With DFT (r2SCAN), we obtain for a (001)-oriented As5 Ca1 Co4 Ge1 Na1 Ti2 W2 surface (Pm) a surface energy of 0.8 J m-2. With r2SCAN+rVV10, we obtain for the (0001) facet of MgIn2Se4 (magnesium indium selenide) (R-3m) a surface energy of 0.1 J m-2. Calculations on a (0001)-oriented Al2 B2 O12 Zr3 surface (R-3) with DFT (r2SCAN) (remark: may be polar) yield a surface energy of 2.5 J m-2. With DFT (r2SCAN), we obtain for the (331) surface of La3CuAs2Te2 (Fdd2) a surface energy of 0.7 J m-2. Calculations on a (001)-oriented As1 F2 O1 Rb1 surface (P212121) with DFT (r2SCAN) yield a surface energy of 0.3 J m-2. Calculations on a (210)-oriented Al3 Be1 surface (Pm-3m) with DFT (PBEsol) yield a surface energy of 1.1 J m-2. With r2SCAN+rVV10, we obtain for a (001)-oriented As2 Sr1 surface (P21/c) a surface energy of 0.7 J m-2. Calculations on the (103) surface of Co6NiCuB4 (Pm) with DFT (r2SCAN) yield a surface energy of 2.7 J m-2.